Computed values

At the PBEsol on rescaled r2SCAN geometries level, one He atom captured by the Al monovacancy in AuAl2 (Fm-3m) (remark: not checked against measurements; a site further from the vacancy may bind it more) shows a log10 of the vacancies per host atom needed to trap half of the He (100 °C) of -1.4, a log10 of the vacancies per host atom needed to trap half of the He (400 °C) of -1.3 and a log10 of the vacancies per host atom needed to trap half of the He (800 °C) of -1.3.
According to RPBE on rescaled r2SCAN geometries, He trapped at a vacancy of Al in TiAl (P4/mmm) (remark: not checked against measurements; run without spin, though r2SCAN would give the crystal moments) has a log10 of the vacancies per host atom needed to trap half of the He (100 °C) of -31.9, a log10 of the vacancies per host atom needed to trap half of the He (400 °C) of -18.3 and a log10 of the vacancies per host atom needed to trap half of the He (800 °C) of -11.9.
At the DFT-r2SCAN level, one He atom captured by the Al monovacancy in Ni3Al (Pm-3m) (remark: not checked against measurements; run without spin, though r2SCAN would give the crystal moments) shows a log10 of the vacancies per host atom needed to trap half of the He (100 °C) of -36.9, a log10 of the vacancies per host atom needed to trap half of the He (400 °C) of -20.4 and a log10 of the vacancies per host atom needed to trap half of the He (800 °C) of -12.8.
According to RPBE on rescaled r2SCAN geometries, one He atom captured by the Sc monovacancy in ScAl (Pm-3m) (remark: not checked against measurements) has a log10 of the vacancies per host atom needed to trap half of the He (100 °C) of -24.1, a log10 of the vacancies per host atom needed to trap half of the He (400 °C) of -13.4 and a log10 of the vacancies per host atom needed to trap half of the He (800 °C) of -8.5.